{"formula": "BiLiRbF6", "sg": "#163", "xc": "HSE06 hybrid DFT", "calculated E_g [eV]": 1.47}
{"formula": "Cr2MnBiO8", "sg": "#65", "xc": "HSE06 hybrid DFT", "calculated E_g [eV]": 0.66}